Simulation summary

| crystal | symmetry | theory | remark | result |
|---|---|---|---|---|
| MnCo2P | I-4 | r²SCAN | - | largest atomic moment 3.43 μB; magnetisation 1.35 T; size of the spin polarisation at Fermi level 26 %; lead of parallel spins over the best other order 30 meV per magnetic atom |
| MgMn4O8 | Cm | r²SCAN | - | largest atomic moment 3.94 μB; magnetisation 0.00 T; lead of parallel spins over the best other order -29 meV per magnetic atom |
| KFe3O6·2H2O | P1 | r2SCAN+U | the magnetic order is undecided | largest atomic moment 3.98 μB; magnetisation 0.50 T; lead of parallel spins over the best other order -29 meV per magnetic atom |
| LiVO2 | Fd-3m | r2SCAN+rVV10 | - | largest atomic moment 1.39 μB; magnetisation 0.00 T |